Compound	Symmetry	Theory	Result
CeB2O4Br	P-1	r2SCAN+U	depth of the other spin channel's band edge below the valence band maximum 0.92 eV; fully spin-polarised energy range at the bottom of the conduction band 0.85 eV
Mg5PdAu2In2	P4/mbm, No. 127	DFT (r2SCAN)	palladium 4d density of states at the Fermi energy per eV per palladium atom 0.099; gold 5d density of states at the Fermi energy per eV per gold atom 0.042; indium 5s density of states at the Fermi energy per eV per indium atom 0.078; indium 5p density of states at the Fermi energy per eV per indium atom 0.48
CuZrTiSe4	Imma, No. 74	DFT (r2SCAN)	G 29.7 GPa; E 78.7 GPa; Poisson's ratio (μ) 0.32; density 5.55 g/cm^3; modulus of hydrostatic compression 74.2 GPa; universal anisotropy factor AU 0.11
rock-salt scandium arsenide	-	DFT (r2SCAN)	B0 92 GPa
VMo5Cr4	P4/mmm, No. 123	DFT (r2SCAN)	plasma frequency ωp 5.62 eV; square root of the mean-square Fermi velocity 5.90 ×10⁵ m/s; product of electrical resistivity ρ and carrier mean free path λ 10.3 ×10⁻¹⁶ Ω m²; plasma frequency along the direction where it is lowest 5.21 eV; largest principal plasma frequency 5.81 eV; ρλ product along the best axis 9.64 ×10⁻¹⁶ Ω m²
ScNi2Rh	P4/mmm, No. 123	DFT (r2SCAN)	volume magnetization μ0M 0.25 T; DOS spin polarization at EF -35 %
RbLiCrO4	P63, No. 173	DFT (r2SCAN)	electron effective mass in the ab plane 36 m0; electron effective mass me* along the c direction 3.4 m0
Er6CoBr10	P-1, No. 2	r2SCAN+rVV10	single-crystal elastic constant C44 15.8 GPa; single-crystal elastic constant C55 14.3 GPa; single-crystal elastic constant C66 14.7 GPa; single-crystal elastic constant C14 0.8 GPa; single-crystal elastic constant C15 0.1 GPa; single-crystal elastic constant C16 -1.3 GPa
Na5GeP3	P21/c	DFT (r2SCAN)	non-SOC r2SCAN band gap 1.36 eV
Pd2Pt2P	Ccc2, No. 37	DFT (r2SCAN)	hyperbolic bandwidth 0.00 eV; average interband ε₂ between 800 and 2500 nm 47
Li3Mn2PaSe6	C2/m, No. 12	DFT (r2SCAN)	electric field gradient Vzz at Mn 0.31 ×10²¹ V/m²; EFG asymmetry (Mn) 0.23; abs(CQ) for Mn 2.50 MHz; frequency of the uppermost Mn NQR line 0.741 MHz
potassium manganese chloride	Pnma, No. 62	hybrid DFT (HSE06)	calculated direct gap Eg^dir 5.70 eV